DFT results

r2SCAN gives an extra W atom in amorphous Al3O3N (charge +3, mean over cells) (remark: a learned potential made the glass) an atoms-in-molecules charge of W in the pre-migration state of 1.70 e, a M_tot at the migration IS of 2 Bohr magnetons, a nearest-neighbour distance of W in the initial state of migration of 1.90 Å and a host strain energy at the start of the migration path of 7.75 eV.
r2SCAN gives the point defect W(i) in monoclinic hafnium dioxide in P2_1/c (charge +4, atom: W with 7 O at 1.96 to 2.30 Å and 1 Hf at 2.51 Å, part of the defect) (remark: the ground state's spin is unsure) a net Bader charge on W in the ground state of 2.27 e.
r²SCAN on r²SCAN+rVV10 geometries predicts that a W atom (in F4W; bonded to 4 F, and to 3 O of the surface) of the adsorbed product of the step O-H* + O-WF5* → (O)2WF4* + HF (earlier: WF6 binds at O-H and loses F as HF) on hydroxyl-covered (0001) face of alpha-Al2O3 bearing 15.3 bridged OH groups per square nanometre (surface concentration Γ = 0.73 nm⁻²) (remark: the product may have lower forms) has a W Bader charge (ground state) of 3.27 e.
r2SCAN gives W diffusing by the vacancy mechanism in Pd2Si (palladium silicide) in P-62m (substituting for Pd, as a complex with a vacant Pd site) a Q_B(W, TS) from Bader charge analysis of 0.47 e, a m_W at the TS of 0.21 Bohr magnetons, a relaxation volume at the saddle point of 1.0 Å3, a d_min(W-Si) at the TS of 2.43 Å and a d_min(W-Pd) at the TS of 2.74 Å.
r²SCAN on r²SCAN+rVV10 geometries gives a W atom (in F5W; bonded to 5 F, and to O of the surface) of the adsorbed product of the step O-H* + WF6 → O-WF5* + HF on Si0.5Ge0.5(100) with all dimers as OH–Si–Ge–H, alternating in orientation along the row (surface concentration Γ = 0.82 nm⁻²) (remark: one random arrangement of the alloy; the product may have lower forms; less sure, as electrons probably drifted into a level that the hole pulls down) a Bader charge on core-ionised W, counting the hole's positive charge of 3.03 e and a Bader electron gain ΔN of the adsorbate in response to core ionization (overestimates the transferred charge) of 0.91.